Calculations on Cs2SeF2Br2Cl2 (space group Fmmm) with DFT-LDA (remark: doubtful: the cell and its end members may not have kept one structure) yield an E_mix (ref. Cs2SeF2Cl4 and Cs2SeF2Br4, both I4/mmm) of -1.009 meV per atom.